Computed values

U4Te3O4 (I4/mmm), +1.5% uniaxial strain along [001] | PBEsol (remark: doubtful) | density of states N(E) averaged over approximately E_F ± 0.4 eV: 1.768 states/eV per atom | spin polarization around the Fermi energy: 93.65 %
AlW2TiC2 (P63/mmc), +1.5% biaxial strain in the (0001) plane | PBEsol | density of states N(E) averaged over approximately E_F ± 0.4 eV: 0.423 states/eV per atom | strain energy: 8.019 meV atom⁻¹ | mean in-plane normal stress in the tension-positive convention: 6.933 GPa